First-principles data

## HfSb2 (P4/nmm), +2.25% shear strain between [110] and [001]
r2SCAN results
lowest zone-center optical phonon frequency (negative if imaginary): 55.02 cm-1